DFT results

Calculations on CH$_{3}$NC on Si-terminated RhSi(011) (MnP prototype, axes b < a < c) with optB88-vdW//rev-vdW-DF2 (remark: the same calculation in rev-vdW-DF2 missed its lab check) yield an E$_{f}$ [CH$_{4}$(g)/NH$_{3}$(g)/H$_{2}$(g) reference] of 2.72 eV.